{"formula": "bixbyite In2O3", "sg": "Ia-3", "case": "Mo on In's site next to interstitial O, charge +3, on the In site with 6 O at 2.13 to 2.23 Å, atom: In with 6 O at 2.08 to 2.41 Å, 3.3 Å from the defect", "xc": "PBEsol ΔSCF on r2SCAN geometries", "remark": "such values missed their lab check, which had only other elements", "ΔEB(In 3d) relative to the same site in the perfect lattice [eV]": 1.19, "In 3d core-level binding energy shift relative to the average over In sites in the perfect crystal [eV]": 1.21}
{"formula": "SiH(CH₃)₃* → Si(CH₃)₃* + H* on Ru(0001) precovered with 1.3 hfac nm⁻²", "case": "1.59 nm² cell, hfac: hexafluoroacetylacetonate", "xc": "RPBE//rev-vdW-DF2", "remark": "any barrier to entering the layer is left out; no saddle was found on the path; the top lies below the separated reactants or products", "highest energy on the proposed pathway, relative to the vapour-phase reactant [eV]": 0.08}
{"formula": "O₂* dissociation to 2 O* on acac/Rh(211) at 1.7 acac/nm²", "case": "1.78 nm² cell, acac: acetylacetonate", "xc": "r2SCAN+rVV10//rev-vdW-DF2", "remark": "the same calculation in rev-vdW-DF2 missed its lab check on clean surfaces' barriers; the slab's lower magnetic state isn't used; the clean surface's value is doubtful; the clean surface's cell may differ in width", "ΔETS relative to the clean surface (gas-phase reference for both) [eV]": -0.10}
{"formula": "amorphous phase of In-Ga-Zn-O with 2:3:1 cation stoichiometry", "case": "O atom (neighbours Ga at 1.84 Å (which has 4 O), In at 2.10 Å (5 O), In at 2.18 Å (6 O)), non-defective cell, melt-quench realization 8", "xc": "r2SCAN ΔSCF", "remark": "not checked against measurements; a learned potential made the glass", "O 1s core-level binding energy shift relative to the O average in the defect-free film [eV]": -0.48}
{"formula": "orthorhombic-phase (100) Hf₀.₅Zr₀.₅O₂ on top of a-SiO₂", "case": "O atom (bonded to 2 Hf at 1.99 to 2.66 Å and 1 Zr at 2.02 Å; 2.9 Å from the defect's centre; 3.1 Å into the orthorhombic Hf0.5Zr0.5O2 from the interface) at an O vacancy (charge 0; 4.5 Å into the orthorhombic Hf0.5Zr0.5O2 from the interface) in a stack", "xc": "r2SCAN ΔSCF on HSE06 geometries", "remark": "atoms' shifts narrowly missed their lab check; one small model of the interface; the alloy is an ordered stand-in", "O 1s chemical shift relative to the same atom in the absence of the defect [eV]": -0.14}
{"formula": "α-cristobalite SiO2(101) with 4.9 single silanols per nm²", "case": "band of the B-O stretch of O bonded to B and Hf (mixed with the B-O stretch of O bonded to B and Si; one mode per cell) at the reacting site after the step B-O-H* + Hf(NMe2)4 → B-O-Hf(NMe2)3* + HNMe2 (earlier: BCl3 binds at O-H and loses Cl as HCl, then H2O replaces the grafted group's Cl with OH, releasing HCl (twice)), 1.6 nm² cell", "xc": "rev-vdW-DF2", "remark": "not checked against measurements; the product may have lower forms", "IR band intensity per simulation cell (electric field along the surface normal) [km/mol]": 180}
{"formula": "decomposition of adsorbed TaCl₅ to adsorbed TaCl₄ and adsorbed Cl on silicon-terminated TaSi₂(101̄2) with 11.8 preadsorbed silicon atoms per square nanometer", "case": "periodic surface cell of 1.53 square nanometres", "xc": "rev-vdW-DF2", "remark": "this method missed its lab check on clean surfaces' barriers; a ligand has nearly left the adsorbed molecule", "activation barrier relative to the adsorbed reactant [eV]": 0.04}
{"formula": "CH₃ adsorbed on the Al(CH₃)-precovered (3.2 nm⁻²), Al/Ni-terminated NiAl(110) surface", "case": "periodic surface cell of 0.94 square nanometres", "xc": "rev-vdW-DF2", "shortest interfacial C–Al bond, adsorbate C to surface Al [Å]": 2.10, "shortest interfacial C–Ni bond, adsorbate C to surface Ni [Å]": 2.30, "longest C-H bond length in the adsorbate [Å]": 1.12}
{"formula": "AlN(101̄0) (clean surface)", "case": "reaction C3H8(g) → CH(CH3)2* + H* (dissociative adsorption; CH(CH3)2 goes to the Al atom and H to the N atom) at two top atoms that face each other across a trough (bare Al and bare N), computational cell spanning 1.23 nm^2", "xc": "HSE06-D3(BJ)//r2SCAN+rVV10", "remark": "not checked against measurements", "reactant adsorption energy (negative if bound) [eV]": -0.70, "energy change on forming the product from the separated reactants [eV]": -1.21}
{"formula": "freestanding Hf₀.₅Zr₀.₅O₂ membrane with (101) faces and 8 cation layers, derived from the polar oIII polymorph (Pca2_1)", "case": "P ∥ c, alternating Hf/Zr planes, 1 HF(ads)/37 Å² on each face", "xc": "LDA on r2SCAN+rVV10 geometries", "remark": "not checked against measurements; includes the effect of the field from its faces' net charge; the bare film is only metastable; it may have no barrier to the lower form; only metastable", "ΔE_ads per HF vs. the bare slab (exothermic if negative) [eV]": -2.983}
{"formula": "CoSi₂", "sg": "Fm3̄m, #225", "case": "Hf_Si", "xc": "PBEsol on r2SCAN geometries", "remark": "not checked against measurements", "Hf impurity formation energy, referenced to bulk Hf and bulk Si [eV]": 0.80}
{"formula": "vitreous Al₂SiO₅", "case": "one Kr atom, lowest-energy site in one cell, centered 2.91 Å from the nearest atom of the pristine glass, shortest contact Kr–O 3.01 Å", "xc": "r2SCAN on r2SCAN+rVV10 geometries", "remark": "not checked against measurements; a learned potential made the glass", "solution energy (relative to the free gas, negative if bound) [eV]": 0.10}